Crystal; Space group; System; Functional; Remark; Result
non-crystalline In–Ga–Zn oxide with [In]:[Ga]:[Zn] = 3:1:1; -; "Ga atom (bonded to 4 O; 3.98 Å from the defect) at interstitial H (charge -1; as H on metal; nearest metals Zn at 1.6 Å, In at 1.9 Å, In at 3.0 Å, In at 3.4 Å and In at 3.5 Å)"; r2SCAN; "not checked against measurements; a learned potential made the glass; usually not the lowest form at this charge; without the cell's charged background, about 0.2 eV higher per unit of positive charge; with the core hole its sign may differ"; "initial-state Ga 1s binding-energy shift (relative to its element's mean in the defect-free film) -0.40 eV; initial-state Ga 1s binding-energy shift (relative to the same atom without the defect) -0.35 eV"
the transition state for diffusion of Cl into the Co/Si-terminated CoSi2(110) surface; -; 1.2 Cl atoms/nm², between its most stable site up to 2.15 Å deep and that 2.15 to 4.3 Å deep; rev-vdW-DF2; the saddle leads to a state with a displaced host atom; "largest displacement of a host atom 0.82 Å; strain energy of the host lattice 3.69 eV"
cyclo[CH(SiH2)CHCHCHCH](ads) on Ti5Si3(0001), Si/Ti-terminated; -; -; rev-vdW-DF2; "this method missed its lab check; the program warned about an electronic state; some starts fell apart, so it may be short-lived"; formation energy (against SiH4(g), CH4(g) and H2(g)) 3.34 eV
zircon-type ZrSiO4; -; F-Y pair (F_O–Y_Zr), charge +1, spin 1/2, about C1 symmetry, nucleus: Y with 7 O at 2.15 to 2.62 Å and 1 F at 2.34 Å, part of the defect, 2.62 Å from the atom with the most spin; HSE06; the isotropic part lacks core polarization; "isotropic ⁸⁹Y hyperfine coupling a 3.93 MHz; axial ⁸⁹Y hyperfine coupling b (A∥ = a + 2b) -1.09 MHz"
Ta4N5; I4/m, #87; Na-for-Ta substitution (Na_Ta); r2SCAN; -; "Bader charge of Na 0.82 e; magnetic moment of Na 0 μB; relaxation volume 1.7 Å³; shortest Na-N distance 2.17 Å"
alpha-Al2O3; -; Cl-Si pair (Cl_O–Si_Al), charge -1, spin 1/2, about C1 symmetry, nucleus: Cl with 3 Al at 2.13 to 2.22 Å, part of the defect, 2.71 Å from the atom with the most spin; PBEsol on HSE06 geometries; "the isotropic part lacks core polarization; in a test radical the isotropic part was over 25% off the all-electron value"; "isotropic ³⁵Cl hyperfine coupling a 38.5 MHz; axial ³⁵Cl hyperfine coupling b (A∥ = a + 2b) 4.54 MHz"
CoSi; P2_13, #198; site-exchange disorder, long-range order parameter 0.90, where 1 is ordered and 0 random, begun with parallel moments; PBEsol; -; "typical distance from Co to the nearest Co 2.62 Å; typical distance from Co to the nearest Si 2.28 Å; typical distance from Si to the nearest Si 2.60 Å"
reaction Zr(CH3O)(MeCp)2(CH3)* + H* → Zr(CH3O)(MeCp)(CH3)* + MeCpH* on Si-terminated ZrSi2(021) (axes c < a < b); -; MeCpH: 1-methylcyclopentadiene; harmonic transition-state theory on RPBE//rev-vdW-DF2; "the path may rise further; only an estimate, as no saddle converged"; "log10 of the forward rate constant in s⁻¹ (200 °C, per site at unit coverages) -10.1; log10 of the forward rate constant in s⁻¹ (300 °C, per site at unit coverages) -6.0; log10 of the forward rate constant in s⁻¹ (400 °C, per site at unit coverages) -3.1; log10 of the backward rate constant in s⁻¹ (300 °C, per site at unit coverages) 0.1"
Mo(110) with no preadsorbed species; -; "band of the bend of CH bonded to two C and three Mo (mixed with the bend of CH bonded to two C, Mo and Pt; the 3rd highest in wavenumber of 4 such; 2 modes per cell) at the reacting site after the step Pt(MeCp)Me3 → Pt(MeCp)Me2* + Me*, 1.1 nm² cell"; rev-vdW-DF2; "not checked against measurements; other bonds also changed, which the equation doesn't show; the product may have lower forms"; infrared intensity (per cell, field normal to the surface) 0.1 km/mol
non-crystalline In–Ga–Zn oxide with [In]:[Ga]:[Zn] = 2:1:3; -; "O atom (bonded to 1 In and 3 Zn; 1.91 Å from the defect) at interstitial H (charge +1; as a hydroxyl; nearest metals Zn at 2.4 Å, Zn at 2.4 Å, In at 2.5 Å, In at 2.6 Å and In at 2.7 Å)"; HSE06 on r2SCAN geometries; "such values missed their lab check; a learned potential made the glass"; quadrupole coupling C_Q of ¹⁷O -3.72 MHz
clean (001)-oriented monoclinic HfO2 surface; -; "surface Hf atom (bonded to 6 O and H; 1.0 Å below the adsorbate-free surface's top heavy atom) beside reacted Si2H6 (split into H5Si2 (on Hf and O) and H (on Hf)), coverage 0.95 per nm²"; r2SCAN on r2SCAN+rVV10 geometries; "the surface is metastable, as it has a lower form; other products may be lower"; "Bader charge of Hf (ground state) 2.58 e; Bader charge of Hf (with the core hole, counting its charge) 2.69 e"
PtSi; Pnma, #62; freestanding 1.68 nm thick membrane with (100) surface orientation, made, 24 atomic layers, both faces Si-terminated and cut 0.96 Å above the next Pt layer; r2SCAN; -; density of states at the Fermi level 0.238 states/(eV atom)